Calculated properties

Formula & Symmetry & System & Functional & Remark & Result \\
\hline
CoSnAs & P21/c & (100) surface & r2SCAN & - & NH3 adsorption energy ΔE_ads in the molecular state from r2SCAN -0.45 eV \\
Au2Bi2Tl(2 0 -1) & C2/m & - & RPBE & relaxed again to a c axis 6% longer than its try's & RPBE-calculated hydrogen adsorption energy ΔE_H* 0.55 eV; RPBE-calculated sulfur adsorption energy ΔE_S* -0.05 eV; ΔE_H* − ΔE_S* (RPBE) 0.60 eV \\
INi2Te4(0 0 1) & C2/m & - & r2SCAN+rVV10 & - & surface energy γ 0.20 J m-2 \\
HfTc2W(1 1 0) & Fm-3m & - & r2SCAN & - & surface energy γ 2.95 J m-2 \\
Ag2Se3Sn & Cc & - & r2SCAN+rVV10 & - & elastic shear modulus 10 GPa; Young's modulus 26 GPa \\
Y3SiN2 & P63/mmc & - & LDA & - & atomic volume 16.7 Å³/atom \\
CaTi63 & Fmm2 & - & r2SCAN & - & ΔHf 0.05 eV/atom \\
PbTeO3 & P41 & (201) surface & r2SCAN+rVV10 & - & surface energy γ 0.49 J m-2 \\